Simulation summary

Compound, Space group, System, Functional, E_vac − E_F [eV]
SrAuAg(11-20) surface, P-6m2, 4.7 Å thick layer, rMS-RPBEl, 3.64